Simulation summary

AlCu (P-6m2, No. 187), under uniaxial strain of -1% in the [1-100] direction by DFT (PBEsol) → density of states N(E) averaged over approximately E<sub>F</sub> ± 0.2 eV 0.242 states/eV per atom, Fermi-surface average of v<sub>F</sub> 8.226 10⁵ m/s, total energy per atom referenced to zero strain 0.149 meV per atom, stress along the uniaxial loading direction (positive for tension) -0.799 GPa
Ru<sub>2</sub>AsTe (Pmm2, No. 25) by DFT-LDA → density of states N(E) averaged over approximately E<sub>F</sub> ± 0.2 eV 0.491 states/eV per atom, Fermi-surface average of v<sub>F</sub> 3.683 10⁵ m/s
AuBiS<sub>2</sub> (P3m1, No. 156), in the unit cell of AuInS<sub>2</sub> by DFT (r2SCAN) → density of states N(E) averaged over approximately E<sub>F</sub> ± 0.2 eV 0.246 states/eV per atom, Fermi-surface average of v<sub>F</sub> 4.798 10⁵ m/s
SiGe (R-3m, No. 166), in the unit cell of SiSn by DFT-LDA (remark: doubtful) → density of states N(E) averaged over approximately E<sub>F</sub> ± 0.2 eV 0.036 states/eV per atom
rock-salt ZnS (Fm-3m, No. 225) by PBEsol+SOC (remark: doubtful) → density of states N(E) averaged over approximately E<sub>F</sub> ± 0.2 eV 0.133 states/eV per atom
SrAg<sub>2</sub>Si<sub>2</sub> (I4/mmm, No. 139), +3% isotropic strain within the (001) plane by DFT (r2SCAN) → density of states N(E) averaged over approximately E<sub>F</sub> ± 0.2 eV 0.317 states/eV per atom, average of the two in-plane principal stresses (tension taken as positive) 3.228 GPa
RePtNiGa (F-43m) by DFT (PBEsol) (remark: not the ground state) → density of states N(E) averaged over approximately E<sub>F</sub> ± 0.2 eV 1.223 states/eV per atom, Fermi-surface average of v<sub>F</sub> 2.455 10⁵ m/s, maximum atom-resolved spin moment 0.000 μB
Ti<sub>2</sub>HfCN<sub>2</sub> (Imm2, No. 44), under uniaxial strain of -1% in the [100] direction by DFT (PBE) → density of states N(E) averaged over approximately E<sub>F</sub> ± 0.2 eV 0.355 states/eV per atom
Ga<sub>5</sub>N<sub>2</sub>P<sub>2</sub>As (R3m, No. 160), under uniaxial strain of +1% in the [0001] direction by DFT (PBE) → density of states N(E) averaged over approximately E<sub>F</sub> ± 0.2 eV 0.061 states/eV per atom, total energy per atom referenced to zero strain 0.897 meV per atom, stress along the uniaxial loading direction (positive for tension) 1.725 GPa
Fe<sub>4</sub>Pd (I4/mmm, No. 139) by DFT (PBEsol) → density of states N(E) averaged over approximately E<sub>F</sub> ± 0.2 eV 0.971 states/eV per atom, spin polarisation of the electronic states near the Fermi level -63.24 %, maximum atom-resolved spin moment 2.879 μB
CoCu (Pmmn, No. 59) by DFT (PBE) → density of states N(E) averaged over approximately E<sub>F</sub> ± 0.2 eV 0.872 states/eV per atom, spin polarisation of the electronic states near the Fermi level -59.79 %, maximum atom-resolved spin moment 1.543 μB
Al2Cu (P-3m1) by DFT (PBEsol) → density of states N(E) averaged over approximately E<sub>F</sub> ± 0.2 eV 0.245 states/eV per atom
Au<sub>5</sub>Sn (R32, No. 155), +0.8% isotropic strain within the (10-10) plane by DFT (r2SCAN) → density of states N(E) averaged over approximately E<sub>F</sub> ± 0.2 eV 0.262 states/eV per atom, average of the two in-plane principal stresses (tension taken as positive) 0.777 GPa
W<sub>4</sub>CoNi (R-3m, No. 166), P = 3 GPa by DFT (PBEsol) → density of states N(E) averaged over approximately E<sub>F</sub> ± 0.2 eV 1.087 states/eV per atom, spin polarisation of the electronic states near the Fermi level -4.23 %, maximum atom-resolved spin moment 0.604 μB
SnSi<sub>3</sub>C<sub>2</sub>Ge<sub>2</sub> (Amm2, No. 38), P = 1.5 GPa by DFT (PBEsol) → density of states N(E) averaged over approximately E<sub>F</sub> ± 0.2 eV 0.214 states/eV per atom
Ti<sub>3</sub>HfCP<sub>3</sub> (R3m, No. 160), under uniaxial strain of -4.5% in the [0001] direction by PBEsol+SOC → density of states N(E) averaged over approximately E<sub>F</sub> ± 0.2 eV 0.517 states/eV per atom
ZrTi3Si4 (Pmm2), at 10 GPa by DFT (PBE) → density of states N(E) averaged over approximately E<sub>F</sub> ± 0.2 eV 0.550 states/eV per atom
Sn<sub>6</sub>Ge<sub>3</sub>Si (R3m, No. 160), +1.6% biaxial strain in (0001), no Poisson relaxation by DFT (PBE) → density of states N(E) averaged over approximately E<sub>F</sub> ± 0.2 eV 0.155 states/eV per atom, total energy per atom referenced to zero strain 4.665 meV per atom, average of the two in-plane principal stresses (tension taken as positive) 1.543 GPa
WNI, sheet, on the lattice of WNBr by DFT (PBE) → density of states N(E) averaged over approximately E<sub>F</sub> ± 0.2 eV 0.436 states/eV per atom
ZrPtGe<sub>2</sub>Si<sub>2</sub> (C2, No. 5) by WC → density of states N(E) averaged over approximately E<sub>F</sub> ± 0.2 eV 0.510 states/eV per atom
SiC (Cm, No. 8) by DFT (PBEsol) → density of states N(E) averaged over approximately E<sub>F</sub> ± 0.2 eV 0.171 states/eV per atom
ZrTi2VSi4 (Pmm2) by DFT (PBE) → density of states N(E) averaged over approximately E<sub>F</sub> ± 0.2 eV 0.581 states/eV per atom
CoAg (P2/m, No. 10) by DFT-LDA → density of states N(E) averaged over approximately E<sub>F</sub> ± 0.2 eV 1.168 states/eV per atom, spin polarisation of the electronic states near the Fermi level -72.91 %, maximum atom-resolved spin moment 1.663 μB
L12 Pt3Ga (Pm-3m) by DFT (r2SCAN) → density of states N(E) averaged over approximately E<sub>F</sub> ± 0.2 eV 0.641 states/eV per atom, Fermi-surface average of v<sub>F</sub> 3.662 10⁵ m/s